AuTa3O8 [Ibam]
functional: r2SCAN
shear modulus: 96 GPa
Young's modulus: 255 GPa